Compound; Space group; Case; Method; Remark; Surface energy [J/m2]
KHSe3(100) surface; P-1; 18.9 Å thin film; BEEF-vdW; doubtful: it includes the strain energy of another functional's geometry; 0.2
GdCuGe(11-20) surface; P6_3/mmc; 4.2 Å thin film; DFT (r2SCAN); -; 1.4
rutile IrO2(100) surface; -; 11.2 Å thin film; DFT (r2SCAN); doubtful: it includes the strain energy of another functional's geometry; 2.4
B20 NiSi; P213; (001) surface, 4.5 Å film; BLYP; doubtful: it includes the strain energy of another functional's geometry; 0.3
TaCu2Al(110) surface; P4mm; 9.9 Å thin film; hybrid DFT (HSE06); doubtful: it includes the strain energy of another functional's geometry; 2.0
NaReF6; Fm-3m; (001) surface, 8.4 Å film; DFT (PBEsol); -; 0.1
L10 PtHg(110) surface; -; 16.8 Å thin film; WC; doubtful: it includes the strain energy of another functional's geometry; 1.1
SrMgPdSi2; I-4m2; (100) surface, 8.5 Å film; DFT (PBEsol); -; 1.1